Computed values

According to ωB97X-D3(BJ), the insertion Pt(CH<sub>3</sub>)<sub>2</sub>(CO)<sub>2</sub>(g) + SiHCl(g) → Pt(SiHClCH<sub>3</sub>)(CH<sub>3</sub>)(CO)<sub>2</sub>(g) has a Hirshfeld (stockholder) charge of platinum in the product of 0.18 e and a Hirshfeld (stockholder) charge of silicon in the product of 0.20 e.